First-principles data

PET-OMat-S (machine-learned potential) run on GdCrGe3 (P63/mmc) finished: wavenumber of the lowest-lying optical phonon at the Brillouin zone centre (negative if imaginary) = 50.85 1/cm